DFT results

- alpha-quartz SiO2: PBEsol+D3 relative total energy (P41212 phase taken as zero) -22.05 meV per atom
- tetragonal SnF2 in P41212, No. 92, started as P212121: PET-OMat-S (machine-learned potential) relative total energy (P41212 phase taken as zero) 0.00 meV per atom